Within r2SCAN+rVV10 on r2SCAN geometries, Sn_i in a-SiOCN:H (11% H) (charge state +2, E_F at midgap, averaged over the lowest-energy site of each cell) (remark: not checked against measurements; the glass is a bond-switching model) is found to have a solution energy (against bulk Sn) of 3.10 eV and a solution energy (against a free Sn atom) of -0.29 eV.

The band of the symmetric Mo-Cl stretch of Cl bonded to two Mo (one mode per cell) at the reacting site after the step MoCl5 → MoCl4* + Cl* on pristine Mo(110) slab (slab model with a cell area of 1.1 nm²) was studied in PBEsol (remark: not checked against measurements; the product may have lower forms), where its infrared intensity (per cell, field normal to the surface) equals 0.0 km/mol.

Within RPBE//r2SCAN+rVV10, the etch step *RuO2Cl + *Cl → RuO2Cl2(g) (the Ru is an adatom, and takes Cl from the terrace) on Ru(10-10) with a terrace Cl density of 6.5 per nm² (in-plane supercell area: 0.92 nm2) (remark: not checked against measurements; its electronic state is in doubt; r2SCAN+rVV10's magnetism here may be an artefact) is found to have a reaction energy (to the separated products) of 2.95 eV, a reaction energy (to the adsorbed product in its lowest form found) of 0.29 eV and a desorption energy of the gaseous product (from its lowest adsorbed form found) of 2.66 eV.

Within HSE06, a vacancy on a Si site near the interface of pseudomorphic Si on Si0.75Ge0.25(001) (Si0.75Ge0.25 side of interface 1, depth 2.1 Å, 4 Si first neighbours) (remark: one site in one model) is found to have a net spin moment (charge state 0) of 0.00 μB and a shortest distance across the vacancy, Si-Si (charge state 0) of 2.95 Å.

Within HSE06, an As interstitial defect in ordered inverse spinel dizinc stannate in #91 is found to have a distance from the As atom to its nearest neighbour, O (charge +3) of 1.75 Å and a distance from the As atom to its nearest neighbour, O (charge +1) of 1.84 Å.

Within PBEsol, the band of the antisymmetric Zr-O stretch of O bonded to Hf and two Zr (mixed with the skeletal bend at Hf bonded to three Cl and three O; one mode per cell) at the reacting site after the step O-H* + HfCl4 → O-HfCl3* + HCl on ZrO2(001) (monoclinic, hydroxylated, 7.5 bridging OH/nm²) (slab model with a cell area of 1.1 nm²) (remark: such values missed their lab check in r2SCAN+rVV10; the product may have lower forms; less sure, as it couples to atoms that were held) is found to have a harmonic wavenumber of 553 cm-1.

An ordered monolayer of the carboxylic acid C7H5F9O2 (R-COOH → RCOO* + H*, R = 1H,1H,2H,2H-perfluorohexyl, H* on a surface anion) on clean rutile SnO2 (110) surface (packing density 3.11 molecules/nm², 2 per supercell) was studied in optB88-vdW on rev-vdW-DF2 geometries (remark: not checked against measurements; sensitive to the slab's thickness), where its reaction energy per molecule (from the uncoated surface and the gas, negative if favourable) equals -3.07 eV.

An ordered monolayer of the carboxylic acid C7H5F9O2 (R-COOH → RCOO* + ½ H2, R = 1H,1H,2H,2H-perfluorohexyl) on unmodified RuAl (110) surface was studied in r2SCAN+rVV10 on rev-vdW-DF2 geometries (remark: this kind of calculation missed its lab check; r2SCAN+rVV10's magnetism here may be an artefact), where its packing density with the lowest energy per molecule (out of 2.28, 2.66 and 3.19) equals 3.19 molecules/nm².

An ordered monolayer of the phosphonic acid C8H19O3P (R-PO(OH)2 → RPO3H* + ½ H2, R = octyl) on pristine (111) facet of Pd (packing density 5.09 molecules/nm², 1 per supercell) was studied in rev-vdW-DF2 (remark: not checked against measurements; r2SCAN+rVV10's magnetism here may be an artefact), where its reaction energy per molecule (from the uncoated surface and the gas, negative if favourable) equals -1.42 eV, its reaction energy per area (from the uncoated surface and the gas, negative if favourable) equals -7.2 eV/nm² and its work function of the uncoated surface equals 5.60 eV.

the reactant complex of the gas-phase insertion Pt(MeCp)(CH3)3 + GeH2 → Pt(GeH2CH3)(MeCp)(CH3)2 (in the singlet electronic state) was studied in PW6B95-D3(BJ)//ωB97X-D3(BJ) (remark: not checked against measurements), where its enthalpy at 298 K relative to the separated reactants equals -114.7 kJ/mol.

Within a mean-field microkinetic model on rev-vdW-DF2 (worse than guessing on published processes), thermal ALD of TiSi2 by sequential TiBr4 and then SiH4 exposures on Si/Ti-terminated C54-type TiSi2(131) (axes ordered a < b < c) (doses: 10 Pa for 2 s then 100 Pa for 10 s, with 5 s purges) (remark: this model missed its lab check; some by-products' volatility is assumed; saturation is unsure, as dense layers rebuild the surface; rests on which adsorbates are assumed to crowd each other; by-products leave only because the model's crowding weakens their binding) is found to have a lowest temperature of the ALD window (scanned from 50 to 400 °C) of 400 °C and a highest temperature of the ALD window (scanned from 50 to 400 °C) of 400 °C.

wurtzite ZnS with 16.7% Cd on the cation sublattice (zero external stress, single Zn40Cd8S48 SQS cell, concerted ferroelectric switching via layered hexagonal geometry) was studied in r2SCAN+rVV10, where its volume per cation site (at the transition state) equals 40.47 Å³, its c/a ratio (at the transition state) equals 1.453 and its calculated band gap (at the transition state) equals 1.9 eV.

Within PBEsol on r2SCAN geometries, La diffusion via vacancies in AlIr in #221 (on the Ir sublattice, in a pair with one Ir vacancy) (remark: the same calculation in r2SCAN missed its lab check; may not be converged with the cell's size; an upper bound) is found to have an activation energy of diffusion at a fixed vacancy concentration of 3.12 eV.

Within DD-PBE0 on HSE06 geometries, a Ru interstitial defect in α-aluminium oxide in #167 (charge -1, spin 1/2, about C1 symmetry, nucleus: Ru with 4 O at 2.01 to 2.52 Å and 3 Al at 2.19 to 2.28 Å, part of the defect and with the most spin) (remark: not checked against measurements; this charge is never the stable one) is found to have a quadrupole coupling eQVzz/h of ¹⁰¹Ru of -175 MHz.

Within r²SCAN, Ge at the Ru(0001)/bcc Ta(110) coincidence interface (lowest-energy site, 1 solute per 0.76 nm², 6:5 coincidence of surface cells, 19.5° rotation, Ta strained 0.2% and -1.8%) (remark: an idealized interface, with no sites tried inside the Ta) is found to have a shortest Ge-Ru distance from the solute of 2.53 Å, a shortest Ge-Ta distance from the solute of 2.69 Å, a Bader charge of the Ge solute of -0.12 e and a Voronoi volume of the Ge solute of 14.4 Å³.

A Si-for-B substitution neighboring a N vacancy in c-boron nitride (net charge 0, S = 1 spin state, roughly trigonal (C_3v)) was studied in HSE06 (remark: such values missed their lab check; not corrected for spin contamination), where its zero-field splitting D (spin-spin part only) equals 2688 MHz and its size of the zero-field splitting E (spin-spin part only) equals 0.00 MHz.

the reaction Al(CH3CH(CH2)CH3)(Cp)* → Al(Cp)* + CH3CH(CH2)CH3* on Al/Cu-terminated η2-CuAl(001) (axes b < c < a) was studied in harmonic transition-state theory on r2SCAN+rVV10//rev-vdW-DF2 (remark: the same calculation in rev-vdW-DF2 missed its lab check on barriers), where its log10 of the forward rate constant in s⁻¹ (200 °C) equals 8.7, its log10 of the forward rate constant in s⁻¹ (300 °C) equals 9.4, its log10 of the forward rate constant in s⁻¹ (400 °C) equals 9.9 and its log10 of the backward rate constant in s⁻¹ (300 °C, per site at unit coverages) equals 9.3.

A metal with a share of the trapped electrons at interstitial H (charge -1; with two electrons trapped on metals) in amorphous In-Ga oxide (In:Ga = 3:1) was studied in LAK ΔSCF on r2SCAN geometries (remark: not checked against measurements; a learned potential made the glass; without the cell's charged background, about 0.2 eV higher per unit of positive charge; most sites may ionize in a larger cell; some sites aren't minima in HSE06; most sites include a lasting rearrangement of the glass; most sites are probably less stable than at charge +1), where its core-level In 3d binding-energy shift (relative to its element's mean in the defect-free film, mean over 48 sites where that is In) equals -0.45 eV, its core-level In 3d binding-energy shift (relative to its element's mean in the defect-free film, lowest of 48 sites where that is In) equals -1.01 eV, its core-level In 3d binding-energy shift (relative to its element's mean in the defect-free film, highest of 48 sites where that is In) equals 0.11 eV, its core-level In 3d binding-energy shift (relative to its element's mean in the defect-free film, mean over the 11 sites where it's bonded to 3 O) equals -0.34 eV, its core-level In 3d binding-energy shift (relative to its element's mean in the defect-free film, mean over the 24 sites where it's bonded to 4 O) equals -0.42 eV and its core-level In 3d binding-energy shift (relative to its element's mean in the defect-free film, mean over the 13 sites where it's bonded to 5 O) equals -0.57 eV.

Within r2SCAN+rVV10, an unsupported (-111) nanosheet comprising 6 cationic layers of m-ZrO2 (P21/c) (bare surfaces, 1 Ce at Zr sites per 44 Å² cell, dopants in the surface cation layer) (remark: not checked against measurements; the k-mesh can miss a band edge) is found to have an ionisation energy (face near the dopants) of 6.47 eV, an ionisation energy (far face) of 6.85 eV, an electron affinity (face near the dopants) of 4.22 eV, an electron affinity (far face) of 4.60 eV and a calculated band gap (counting any surface states) of 2.2 eV.

the reaction Ti(CH3)2Cp2* → Ti(cyclo[CCHCHCHCH])(CH3)2(Cp)* + H* on Si-terminated TiSi(210) (axes b < c < a) was studied in harmonic transition-state theory on rev-vdW-DF2 (remark: this method missed its lab check on barriers; an adsorbate's ring lies on the surface, and has nearly left its metal), where its log10 of the backward rate constant in s⁻¹ (300 °C, per site at unit coverages) equals -1.6.

Within HSE06 on r2SCAN geometries, an O atom (bonded to 1 In and 3 Zn; 3.65 Å from the defect) at an O vacancy with one H 2.3 Å away (charge -1; as H on metal; the missing O was bonded to 1 Ga and 3 Zn; the metals nearest to the vacant site are Ga at 1.5 Å, Zn at 1.7 Å, Zn at 1.7 Å, Zn at 2.6 Å and In at 3.4 Å) in a-InGaZnO (In:Ga:Zn = 1:3:6) (remark: such values missed their lab check; a learned potential made the glass; metals trap two of the electrons, and in HSE06 such forms are almost never as stable as charge +1) is found to have a quadrupole coupling C_Q of ¹⁷O of -2.38 MHz.

Within RPBE//rev-vdW-DF2, the reaction Rh(EtCp)(chd)* → Rh(chd)* + (EtCp)* on Rh(211) precovered with 7.9 O per nm² (1.78 nm² cell, chd: 1,3-cyclohexadiene) (remark: the layer rearranges into a higher form than its reference, and a lower one may exist; an adsorbate's ring lies on the surface, and has nearly left its metal; a lower path may have been missed; the reactant is unbound in this method, so this means little) is found to have an activation barrier from the adsorbed reactant of 0.51 eV.

Within PBEsol, B diffusion along the coincidence interface of Ru(0001) with Si-terminated 3C-SiC(111) (4:3 supercell match, relative rotation 30°, with the strain (1.4% and 1.4%) applied to SiC) (remark: the same calculation in r2SCAN missed its lab check; an idealized interface) is found to have an energy of the substitutional B above the most stable state of B there of 1.58 eV and an energy of the interstitial B above the most stable state of B there of 0.00 eV.

A S-for-O substitution neighboring a Ti-for-Hf substitution in monoclinic hafnium dioxide in #14 (charge +2, on the O site with 3 Hf at 2.04 to 2.14 Å, atom: Ti with 6 O at 1.94 to 2.19 Å and 1 S at 2.33 Å, part of the defect) was studied in HSE06 ΔSCF on r2SCAN geometries (remark: such values missed their lab check, which had only other elements), where its core-level Ti 2p binding-energy shift (relative to Ti on Hf's site at charge 0) equals -0.22 eV.

One impact of a neutral 15 eV Ar atom on GaN(0001), with three Cl for every four top Ga atoms (incident along the normal, aimed at a point 0.1 Å from the highest atom, which is Cl, on a line that passes 0.13 Å from Cl 2.1 Å above the top and 0.40 Å from Ga at the top, slab at 0 K, depths below the host's highest atom, negative above it) was studied in r2SCAN molecular dynamics (remark: the total energy wasn't well conserved; one trajectory, not a mean), where its kinetic energy of the projectile (at 1.3 fs) equals 15.02 eV, its kinetic energy of the projectile (at 8.9 fs) equals 14.95 eV, its kinetic energy of the projectile (at 16.6 fs) equals 13.97 eV, its kinetic energy of the projectile (at 25.1 fs) equals 7.92 eV, its kinetic energy of the projectile (at 29.7 fs) equals 3.23 eV and its kinetic energy of the projectile (at 54.2 fs) equals 1.20 eV.

m-phase Hf0.25Zr0.75O2 (P21/c) with a titanium content of 3.12% of all cations (zero stress, one Zr24Hf7TiO64 special quasirandom structure (SQS)) was studied in r²SCAN (remark: not checked against measurements), where its energy relative to the polar Pca21 phase equals -53.4 meV per formula unit.

Within HISS, an O vacancy with added 2 F near the interface of SiO2 on Si0.75Ge0.25(001) strained to Si (z = 0.3 Å into Si0.75Ge0.25, with z = 0 at interface 1) (remark: one site in one model; a metastable level in HSE06; includes a wider rearrangement of the stack; the same calculation in HSE06 missed its lab check) is found to have a transition level above valence band of Si0.75Ge0.25 (+2/+1) of 0.05 eV.

the dissociation of adsorbed SiH2Cl2 into adsorbed SiHCl2 and H on the F-covered, Si-terminated Mo3Si(110) surface (14.8 F nm⁻²) (periodic surface cell of 1.35 square nanometres) was studied in rev-vdW-DF2 (remark: not checked against measurements; the surface itself rearranges; the layer rearranges into a lower form than its reference; it may split as it lands; the layer rearranges into a higher form than its reference, and a lower one may exist; the layer has a lower arrangement that the search missed; may include a further rebuilding of the surface), where its reaction energy (each species adsorbed separately) equals -0.12 eV.

Within LC-ωPBE-D3(BJ)/SMD//B3LYP-D4, the H3O⁺-assisted cleavage of the Si–N bond of Si(NH2)F2-N(SiH3)2 (a Si3N4 model cluster) by H3PO4 in water (explicit solvation by 3 extra waters, 1 molar etchant in preassociated form, associative channel) (remark: this method missed its lab check; the change with temperature is unreliable; probably overstates the barrier, as another protonated group would leave first; ωB97M-V's Si-N barriers are far below those from measured etch rates) is found to have a log10 of the Eyring rate per bond in s⁻¹ (80 °C, 1 mol/L of preassociated etchant) of 7.0 and a log10 of the Eyring rate per bond in s⁻¹ (160 °C, 1 mol/L of preassociated etchant) of 8.2.

the gas-phase reaction SiF(CH3)3 + HF → SiF2(CH3)2 + CH4 was studied in ωB97M-V//ωB97X-D3(BJ) (remark: this method missed its lab check on activation energies), where its activation enthalpy at 298 K (from separated reactants, singlet path) equals 118.2 kJ/mol.

Within HISS, N on O's site next to interstitial H in bixbyite In2O3 in Ia-3 (net spin 1 μB at charge +3 and 0 μB at charge +2, in a metastable form at charge +2) (remark: it has rearranged away from the named sites; one charge is never the lowest (negative U); the pair isn't bound at some charges; the carrier changes its orbital on the way; such barriers missed their lab check, and real ones can be far lower) is found to have a classical capture barrier from the configuration-coordinate curves (electron capture at charge +3) of 0.00 eV and a Marcus capture barrier (electron capture at charge +3) of 0.00 eV.

interstitial-type H defect near the boundary of non-crystalline Al2O3 on non-crystalline Si3N4 (4.6 Å from interface 1 in a-Al2O3, bonded to 1 O for q = +1 and to 1 Al for q = -1) was studied in HSE06 (remark: one site in one model; its depth differs with its charge; this method missed its lab check; includes rebonding), where its mass-weighted displacement ΔQ between the charge states (+1/-1) equals 7.1 amu^½ Å.